{"compound": "InGaAl4P2Sb4", "space_group": "Cm", "method": "PBEsol", "ΔE_f [eV atom⁻¹]": -0.20}